| Crystal | System | Theory | Remark | Reactant adsorption energy (negative if bound) [eV] | Overall reaction energy (isolated reactants to isolated products) [eV] | Energy of the separated products relative to the separated reactants for the best site found [eV] | Reaction energy from separated reactants to adsorbed products [eV] |
|---|---|---|---|---|---|---|---|
| OH-terminated SiO2(101) (α-cristobalite, single silanols, 4.9 OH nm⁻²) | etch step (*NH)Si(CH3)3 + H2O(g) → *NH2 + Si(CH3)3(OH)(g) (H2O breaking the last Si-N back bond), 1.63 nm² supercell | r²SCAN+rVV10 | not checked against measurements | -0.74 | 0.07 | -0.17 | -0.61 |